We ran r2SCAN on an O atom (bonded to 1 Ga and 2 Zn; 3.27 Å from the defect) at an O vacancy holding one H (charge +1; as H on metal; the missing O was bonded to 3 Ga; nearest metals Ga at 1.8 Å, Ga at 2.0 Å, Ga at 2.3 Å, Ga at 3.3 Å and Zn at 3.4 Å) in a-GaZnO (Ga:Zn = 2:1) (remark: such values missed their lab check; a learned potential made the glass) and found that its quadrupole coupling C_Q of ¹⁷O is -3.97 MHz and its field-gradient asymmetry η is 0.77.
When oxygen vacancy in amorphous indium–zinc oxide (In:Zn atomic ratio 1:2) (realization no. 3 of the 156-atom cell) is calculated with HSE06 + transition-state theory with r²SCAN prefactors (remark: a learned potential made the glass; not checked against measurements), the log10 of the defect's diffusivity in cm²/s (charge +2, at 100 °C) is -19.7, the log10 of the defect's diffusivity in cm²/s (charge +2, at 200 °C) is -15.9, the log10 of the defect's diffusivity in cm²/s (charge +2, at 300 °C) is -13.4 and the log10 of the defect's diffusivity in cm²/s (charge +2, at 400 °C) is -11.7.
When ZrP (zirconium monophosphide) in Fm-3m is calculated with HSE06 (remark: not checked against measurements), the ballistic conductance per area (across the (001) plane) is 0.694 ×10¹⁵ S/m², the ballistic conductance per area (across the (110) plane) is 0.790 ×10¹⁵ S/m², the ballistic conductance per area (across the (111) plane) is 0.838 ×10¹⁵ S/m² and the ballistic conductance per area (mean over all planes) is 0.786 ×10¹⁵ S/m².
We ran r2SCAN on a Ga atom (with a share of the trapped electrons; neighbours O at 1.85, 1.88 and 1.98 Å; nearest metal Ga at 2.40 Å; 5.26 Å from the defect) at interstitial H (charge -1; as a hydroxyl; nearest metals Zn at 2.6 Å, In at 2.6 Å, In at 2.7 Å, Ga at 3.0 Å and Ga at 3.1 Å) in amorphous InGaZnO_x (In/Ga/Zn molar ratio 1/3/2) (remark: not checked against measurements; a learned potential made the glass; metals trap two of the electrons, and in HSE06 such forms are almost never as stable as charge +1; without the cell's charged background, about 0.2 eV higher per unit of positive charge; with the core hole its sign may differ) and found that its initial-state Ga 1s binding-energy shift (relative to its element's mean in the defect-free film) is -0.07 eV and its initial-state Ga 1s binding-energy shift (relative to the same atom without the defect) is -0.21 eV.
When tricarbonyl(cycloheptatriene)molybdenum adsorbed on a full inhibitor layer of butanethiol (bound by BuSH → C4H9S* + ½ H2; 5.9 per nm²), less one molecule per cell, on bare Mo(110) (1.54 nm² cell) is calculated with transition-state theory on optB88-vdW//r²SCAN+rVV10 (remark: not checked against measurements; with estimated vibrations), the Arrhenius activation energy of molecular desorption (250 °C) is 0.79 eV, the log10 of the rate constant of molecular desorption in s⁻¹ (150 °C) is 8.5, the log10 of the rate constant of molecular desorption in s⁻¹ (250 °C) is 10.3 and the log10 of the rate constant of molecular desorption in s⁻¹ (350 °C) is 11.5.
When an Al atom (in C4H10AlO; bonded to O and C, and to 3 O of the surface) of reacted AlMe2(OiPr) (split into C4H10AlO (on Al and O) and CH3 (on Al)) on clean α-Al2O3(0001) (surface coverage 0.73 nm⁻²) is calculated with r²SCAN ΔSCF on r²SCAN+rVV10 geometries (remark: not checked against measurements; other products may be lower), the core-level Al 2p3/2 binding-energy shift (relative to Al bonded to O and 2 C in gaseous AlMe2(OiPr)) is 0.57 eV, the initial-state part of the Al 2p3/2 shift (relative to Al bonded to O and 2 C in gaseous AlMe2(OiPr)) is 1.77 eV and the final-state (screening) part of the Al 2p3/2 shift (relative to Al bonded to O and 2 C in gaseous AlMe2(OiPr)) is -1.20 eV.
We ran DD-PBE0 on HSE06 geometries on a vacancy of Ge next to a vacancy of Si in zinc-blende SiGe in F-43m (an ordered alloy, charge +1, spin 1/2, about Cs symmetry, nucleus: Ge with 4 Si at 2.38 to 2.44 Å, 5.97 Å from the atom with the most spin, mean of 2 alike) and found that its net spin on the atom (in its Voronoi cell) is 0.022 electrons.
When Ca-doped polar orthorhombic (Pca2_1) Hf0.5Zr0.5O2 with Ca on 3.12% of cation sites, compensating vacancies on 1.56% and uncompensated vacancies on 3.12% of the O sites (zero external stress, one Zr16Hf15CaO61 SQS supercell, one domain, index 1 for the long axis and 3 for the polar axis, pointing along P relative to fluorite) is calculated with r²SCAN+rVV10 (remark: not checked against measurements), the elastic constant C44 is 84 GPa, the elastic constant C55 is 83 GPa and the elastic constant C66 is 116 GPa.
When the reaction Ta(NMe2)5 → Ta(NMe2)4* + NMe2* (with one of the surface's OH pulled off it and onto the Ta, so that the unit has no bond to the surface; Ta(NMe2)5 = pentakis(dimethylamido)tantalum) on amorphous HfO2 with 6.7 OH per nm² (1.19 nm² cell) is calculated with HSE06-D3(BJ)//r²SCAN+rVV10 (remark: not checked against measurements; a product has no bond to the surface, and might desorb; one patch of a glass that a learned potential made), the reaction energy (from the separated reactants to the adsorbed products) is -1.27 eV.
When a Ga atom (neighbours O at 1.81, 1.85, 1.86 and 1.92 Å; nearest metal Ga at 2.90 Å; 4.75 Å from the defect) at an O vacancy (charge +1; the missing O was bonded to 1 In, 2 Ga and 1 Zn; nearest metals In at 2.1 Å, Ga at 2.4 Å, Zn at 2.6 Å, Ga at 2.8 Å and Zn at 3.2 Å) in amorphous InGaZnO_x (In/Ga/Zn molar ratio 1/4/1) is calculated with LAK on r²SCAN geometries (remark: a learned potential made the glass; this form is never the stable one in HSE06), the net s spin on the atom (in its PAW sphere) is 0.005 electrons, the net p spin on the atom (in its PAW sphere) is 0.004 electrons and the net d spin on the atom (in its PAW sphere) is 0.000 electrons.
We ran HSE06 on Hf substituting for Ga in zinc-blende gallium(III) arsenide in F-43m (in the q = +1 charge state) (remark: from a small supercell, whose images affect the defect strongly) and found that its distance from Hf to As (the 4 nearest As) is 2.57 Å and its stretching force constant between Hf and As (the 4 nearest As) is 8.8 eV/Å².
When the reaction Ru(Me-amd)2* + O* → Ru(Me-amd)* + CH3NC(CH3)(O)NCH3* on Ru(0001) (Me-amd: N,N'-dimethylacetamidinate) is calculated with RPBE//rev-vdW-DF2 (remark: the saddle is only one stage's, and another may be higher; the barrier may be too low, as DFT didn't follow the whole path; DFT didn't follow the whole path), the activation barrier from the separately adsorbed reactants is 1.84 eV.
We ran r²SCAN+rVV10 on Pb on W's site in 2H-WS2 in P63/mmc (remark: this charge state isn't settled) and found that its Bader charge of the Pb atom (defect charge 0) is 1.18 e.
When S substituting for O in InGaZnO4 (IGZO) in P2/m (cation-ordered structure, O site coordinated by 3 In + 1 Zn (mean distance 2.12 Å), total magnetic moment 0 μB for q = +4 and 1 μB for q = +3) is calculated with DD-r²SCAN (remark: it has rearranged away from the named sites; one charge is never the lowest (negative U); an unsure charge correction; such barriers missed their lab check, and real ones can be far lower), the classical capture barrier from the configuration-coordinate curves (hole capture at charge +3) is 0.02 eV.
We ran ωB97X-D3(BJ) on gaseous CuH2⁺ (singlet, rearranged, cation of: copper dihydride) and found that its Hirshfeld charge on the Cu atom is 0.84 e and its Hirshfeld charge on each H atom is 0.08 e.
We ran PBE0-D3(BJ)//ωB97X-D3(BJ) on the gas-phase dissociative ionization e⁻ + NiPr2 → (CH3)2CHNC(CH3)2⁺ + H + 2 e⁻ (parent molecule: diisopropylaminyl radical) (remark: not checked against measurements) and found that its thermochemical threshold energy at 0 K is 9.17 eV.